crystal; space group; case; method; remark; result
Ca2IrRhGe4; Amm2; Bi substituting for Ge (next to 1 Ge, 2 Ir and 1 Rh), 1 in 16; mBEEF; -; density of states within about 0.4 eV of the Fermi level 0.412 states/eV per atom
Ti4Co3Pd; R-3m; neutral Co-on-Pd antisite, 32-atom cell; DFT-r2SCAN; -; "density of states within about 0.4 eV of the Fermi level 0.804 states/eV per atom; spin polarisation near the Fermi level 24.70 %; net spin moment of the cell 10.69 μB; largest spin moment on one atom 1.552 μB"
Mo6MnTe6; #12; neutral O interstitial, 26-atom cell; DFT-HSE06; not the ground state; "density of states within about 0.4 eV of the Fermi level 0.095 states/eV per atom; spin polarisation near the Fermi level -17.98 %; net spin moment of the cell 9.947 μB; largest spin moment on one atom 4.535 μB"
TiPd5Si; #123; neutral Ti antisite on the Si site, 28-atom cell, from the pure elements; DFT-r2SCAN; -; defect formation energy 1.42 eV
HfW4O12; #139; Mo substitutional on W, 1 in 16; SG4; doubtful: it includes the strain energy of another functional's geometry; substitution energy 0.11 eV
K2SCl6; #225; Se substitutional on Cl, 1 in 24; DFT-r2SCAN; -; "net spin moment of the cell 1 μB; largest spin moment on one atom 0.471 μB"
ScRhCuSi2; #119; (100) face, 5.7 Å film; DFT-PBEsol; -; density of states within about 0.2 eV of the Fermi level 0.821 states/eV per atom
CaY2O4; Cmcm; Sr substituting for Y, 1 in 8; DFT-HSE06; -; substitution energy 5.10 eV
Pt3Au2Cu4; #12; -; DFT-PBEsol; -; lowest optical phonon at the zone centre (negative if imaginary) 62.70 cm⁻¹
KPtO6I; #149; -; r²SCAN+D3(BJ)-ATM; -; "calculated widest gap near the Fermi level 2.623 eV; calculated gap between filled and empty levels 2.623 eV"
laitakarite (Bi4Se3); -; W substitutional on Bi (3-fold site), 1 in 16; r²SCAN+rVV10; -; "net spin moment of the cell 3 μB; largest spin moment on one atom 2.155 μB"
ordered In0.2Ga0.8As0.2Sb0.8; #8; -; DFT-PBEsol; -; calculated band gap 0.00 eV
Ti2WCu4Al; #11; -; HISS; -; density of states within about 0.4 eV of the Fermi level 0.370 states/eV per atom
CaPd3Au2; #191; Cd substitutional on Ca, 1 in 6; rev-vdW-DF2; -; density of states within about 0.4 eV of the Fermi level 0.602 states/eV per atom
Sr6SeTe5; #12; -; EV93; doubtful; mean electron mass 0.40 electron masses
Ca2Pt3AlSi4; C222; Pd substituting for Pt (4-fold site), 1 in 9; DFT-PBEsol; -; density of states within about 0.4 eV of the Fermi level 0.353 states/eV per atom